Calculated properties

At the r2SCAN+rVV10 with HSE06 band edges level, cubic GeTe (100) contacted by tetragonal Nb4N5 (001) (remark: this method failed a lab check: a barrier's change between two metals on one substrate) shows an E_c − E_F at the interface of -0.0162 eV and an E_F − E_v at the interface of 0.298 eV.
According to r2SCAN+rVV10, a Ru (0001) coating on brookite-structured TiO2 (110) (remark: this method failed a lab check: a work of adhesion's change between two substrates) has a separation work of 1.46 J m-2, a work of adhesion (capped at twice the metal surface energy) of 1.46 J m-2 and a Young's contact angle of 123 deg.
At the a dielectric-dependent hybrid+SOC level, La0.5Bi0.5ScO3/BaTiO3 on CaSnO3(001) shows an E_v(La0.5Bi0.5ScO3) - E_v(BaTiO3) of 0.814 eV, a calculated E_g(La0.5Bi0.5ScO3) of 3.78 eV and a calculated E_g(BaTiO3) of 3.20 eV.
According to r2SCAN+rVV10 with HSE06 band edges, I4/mcm Ba3SiO5(112) on C2221 Y3TaO7(100) has an E_v(Ba3SiO5) - E_v(Y3TaO7) of 0.494 eV and an E_c(Ba3SiO5) - E_c(Y3TaO7) of 0.367 eV.